Computed values

With r2SCAN, we obtain for a Zn atom (bonded to 3 O; to 4 O without the defect; 2.68 Å from the defect) at an O vacancy (charge +2; the missing O was bonded to 1 In and 2 Zn; nearest metals Zn at 2.6 Å, Zn at 2.7 Å, In at 3.1 Å, Zn at 3.5 Å and Ga at 3.6 Å) in InGaZnO$_4$ quenched into the amorphous state at 270 K ps⁻¹ (remark: such values missed their lab check; a learned potential made the glass; includes a lasting rearrangement of the glass) a ⁶⁷Zn quadrupole coupling constant (C_Q) of 52.2 MHz and an EFG asymmetry parameter η of 0.17.